TM gives ordered Mg0.5Zn0.5Te (#115) (-1.2% uniaxial strain along [001]) a volume of 30.3 Å³/atom.